First-principles data

Formula  Symmetry  Case  Method  Result
(001)-oriented CdC6H9N9·3H2O surface  No. 9  -  r2SCAN+rVV10  surface energy σ 0.2 J m-2
Cs2LiNbO4  Cmc21  interstitial H  derived from HSE06, and from the study of a defect (r2SCAN, against HSE06's band edges)  formation energy of H⁺ with the Fermi level at the H donor level 1.85 eV
RbEr2Cu3Se5  No. 63  -  r2SCAN+rVV10  mass density 6.79 g cm⁻³; formation energy with respect to competing phases 1 meV per atom
Ca3SbBO3  No. 194  -  r²SCAN  ΔH_f -2.6 eV atom⁻¹
Th2Cu2Tl  Cmmm  -  r²SCAN  K_0 83 GPa
Ag2InAlSe4  No. 82  -  a fit to the RPA's screening (on r2SCAN's bands)  reciprocal screening length 1.19 Å⁻¹
AgCuCdSnTe4  No. 82  -  r2SCAN+rVV10  total magnetic moment per atom 0.0 Bohr magnetons per atom
GdNi9In2  P4/mbm  (201) surface  r²SCAN  surface energy σ 1.8 J m-2
(110)-oriented Pb2ZrTiO6 surface  No. 107  -  r²SCAN  EA (semi-local DFT) 2.47 eV; semilocal IP 5.11 eV
La5Th3N8  R-3m  -  r²SCAN  mass density 8.63 g cm⁻³; formation energy with respect to competing phases 4 meV per atom; cohesive energy of the solid 6.40 eV atom⁻¹; total DOS at the Fermi energy 0.29 per eV per atom
(100)-oriented GdRu4Sn4Sb2 surface  No. 121  -  r²SCAN  surface energy σ 1.4 J m-2
Y3Cu2Al7  No. 166  -  r²SCAN  K_0 95 GPa